DFT results

Task: estimate the PBE result for HgNaH₃ (No. 221).
Answer: calculated band gap 0.00 eV

Task: estimate the HSE06@PBE result for Al₂BiYO₆ (No. 164).
Answer: calculated band gap 3.02 eV

Task: estimate the HSE06 result for ZnHg₂Te₃ (No. 5) (-0.5% axial strain in the [100] direction).
Answer: calculated band gap 1.25 eV

Task: estimate the LDA result for CoPt₃Si₄ (No. 11) (+1% (010) biaxial strain).
Answer: calculated band gap 0.00 eV

Q: What does HSE06@PBE give for cotunnite-type calcium hydride (-1.6% (010) biaxial strain)?
A: The calculated band gap is 4.12 eV.

Task: estimate the HSE06 result for 15R-zinc sulfide (at 6 gigapascals).
Answer: calculated band gap 3.82 eV
As measured, ZnS (phase not stated) at ambient pressure has a band gap of 3.6 eV (bulk).

Q: What does HSE06@PBE give for ZrAl₂BaO₆ (No. 11)?
A: The calculated band gap is 4.07 eV.

Q: What does GW (G0W0@PBE) give for NbNaS₂ (No. 194)?
A: The calculated band gap is 1.01 eV.